First-principles data

According to r2SCAN-D4//PBE0-D3(BJ), the gas-phase reaction NiF2 + NH3 → NiF(NH2) + HF (remark: not checked against measurements) has an enthalpy change of the reaction at 298 K of 33.5 kJ/mol.
At the LAK on r2SCAN geometries level, Te-substituted 3C-SiC (F-43m) at a doping level of 1.5×10²¹ atoms/cm³ (3.12% of Si lattice positions) (ordered doping, neutral -43m-symmetry centers, lattice parameters constrained to undoped r2SCAN values, excluding spin-orbit coupling) (remark: not checked against measurements; another form is close in energy, and other methods may prefer it) shows an E$_F$ − E$_C$ (undoped host with the same number of electrons in jellium) of 0.952 eV.
According to DFT (PBEsol), HfO$_2$:Ca (Pca2₁, 3.12% cation-site substitution, 1.56% of O sites vacant for charge balance) ((001) thin film under -2% biaxial strain, one quasirandom Hf$_{31}$CaO$_{63}$ supercell) (remark: not checked against measurements) has a calculated energy band gap (counting any defect levels) of 3.66 eV.
At the r2SCAN+rVV10 with HSE06 band edges + a polaron self-interaction correction level, N at an interstitial site in cubic ordered In$_{0.75}$Al$_{0.25}$As (P$\bar{4}$3m) (chemically ordered alloy) (remark: a lower state may be missing; spin-orbit coupling matters here, and is left out; may be too deep; a charge may not be stable) shows a trap level E$_t$ − E$_v$ (-/0) of 0.99 eV and a trap depth E$_c$ − E$_t$ (-/0) of 0.04 eV.
At the optB88-vdW//r2SCAN+rVV10 level, the reaction Ru(C6H6)(chd) → Ru(C6H6)* + chd (Ru(C6H6)(chd) = (benzene)(1,3-cyclohexadiene)ruthenium) at a full inhibitor layer of acetic acid (bound by AcOH + OH* → C2H3O2* + H2O; 3.4 per nm²), less one molecule per cell, on a-SiO$_2$ (4.1 OH/nm²) (surface cell area 1.45 nm²) (remark: not checked against measurements; one patch of a glass that a learned potential made; the slab has a lower form) shows a reaction energy from the separated reactants to the separated products of 1.31 eV.
At the RPBE + defect scattering theory level, an Os vacancy defect in cubic OsAl (Pm$\bar{3}$m) (remark: not checked against measurements; spin-orbit coupling would change it) shows a dρ_0/dc (c → 0) of 7.25 μΩ cm per at.%.
At the HSE06 hybrid DFT level, Ag on Si's site in 3C-SiC (F-43m) (remark: less sure for a partly filled d or f shell) shows a trap level E$_t$ − E$_v$ (0/+) of 0.39 eV, a trap depth E$_c$ − E$_t$ (0/+) of 1.84 eV, a trap level E$_t$ − E$_v$ (-/0) of 1.58 eV and a trap depth E$_c$ − E$_t$ (-/0) of 0.64 eV.
At the B3LYP-D4/C-PCM with 12 explicit outer waters level, [Ta(SO$_4$)(OH)$_3$(H$_2$O)$_2$] dissolved in water (octahedral, singlet, ligand bound by 1 sulfuryl O; ligand, in any protonation state: sulfate) shows a mean bond length from Ta to the ligand's sulfuryl O of 2.042 Å, a Ta–O(H) bond length (avg.) of 1.892 Å, an average tantalum–water bond length of 2.227 Å, a number of H-bonds donated by the solute to the outer waters of 5 and a hydrogen-bond number N$_{HB}$ (donor: outer waters, acceptor: solute) of 7.
At the PBE0-D3(BJ)//ωB97X-D3(BJ) level, dissociative ionization of gaseous CHFI into CHI + F⁺ + 2 e⁻ by electron impact (remark: not checked against measurements; a ground state's spin is unsure) shows a thermodynamic energy threshold E$_{thr}$ at 0 K of 22.46 eV.
At the r2SCAN meta-GGA level, a Rh dopant on a Hf site in baddeleyite-type HfO$_2$ (charge -3, atom: O with 2 Hf at 2.01 to 2.10 Å and 1 Rh at 2.10 Å, 2.1 Å from the defect) shows a ground-state Bader charge of O of -1.23 e and an O Bader charge variation ΔQ with respect to the perfect lattice of 0.06 e.
According to r2SCAN+rVV10, the removal of one surface atom as RuCl3(g) on initially unpassivated ruthenium (0001) surface with chlorine adsorbed to an areal density of 5.3 atoms/nm² (0.76 nm² supercell) (remark: not checked against measurements; an upper bound) has a removal energy at the easiest site found, with any ligands taken from the surface of 9.78 eV.
According to HSE06 hybrid DFT, Mo at an interstitial site in B-Ta$_2$O$_5$ (C2/c) has a closest molybdenum–oxygen distance, charge state +6 of 1.78 Å, a closest molybdenum–oxygen distance, charge state +5 of 1.79 Å, a closest molybdenum–oxygen distance, charge state +4 of 1.89 Å, a closest molybdenum–oxygen distance, charge state +3 of 2.04 Å, a closest molybdenum–oxygen distance, charge state +2 of 2.07 Å and a closest molybdenum–oxygen distance, charge state +1 of 2.05 Å.